Compound; Symmetry; Functional; Linear coefficient of the valence edge's spin splitting in HSE06 [eV Å]; Linear coefficient of the conduction edge's spin splitting in HSE06 [eV Å]; Overall share of the conduction edge's spins on one axis in HSE06 [%]; Excess of the least direct gap over the band gap with spin-orbit coupling in HSE06 [eV]; Overall share of the valence edge's spins on one axis in HSE06 [%]; Valley splitting of the valence edge in HSE06 [meV]
Al2HgSb2Te; #44; HSE06 with spin-orbit coupling; 0.63; 0.60; 68; 0.00; 84; 0.000